formula; symmetry; system; method; formation energy [eV]
SrMg8Zn4; C2/m, monoclinic; neutral zinc antisite on the magnesium site (ZnMg) (12-fold site), 26 atoms per supercell, pure elements as reference; DFT-PBEsol; -0.07